## GeSi3C3Sn in P3m1, #156, -3% [0001] uniaxial strain
PBEsol+SOC results
theoretical band gap: 0.00 eV